r2SCAN meta-GGA predicts that RbAuO2 in Cmcm, orthorhombic (at T = 600 K) has a percentage ratio of third-order to harmonic forces under classical thermal sampling of 22, a Γ_4ph as a percentage of Γ_total for heat-carrying phonons of 24 and a percentage contribution of tunneling to thermal conductivity of 10.

r2SCAN meta-GGA gives Ca2WO5 in C2 (at 300 K) a phonon frequency below which 50% of the heat is carried for a grain size of 100 nm of 70 cm^-1 and a phonon frequency below which 90% of the heat is carried for a grain size of 100 nm of 334 cm^-1.

r2SCAN meta-GGA gives CaTm2S4 in Pnma, orthorhombic an average vibrational frequency of the calcium atoms of 168 cm^-1, an average vibrational frequency of the thulium atoms of 107 cm^-1 and an average vibrational frequency of the sulfur atoms of 236 cm^-1.

r2SCAN meta-GGA gives SrLaCuGaO5 in Cm an upper bound on the polarization switching barrier of 171 meV atom⁻¹, an upper bound on the polar well depth of 171 meV atom⁻¹, an upper limit on the intrinsic ferroelectric switching field E_sw of 93.8 MV/cm and an excess energy of the non-polar reference phase over the polar crystal of 171 meV atom⁻¹.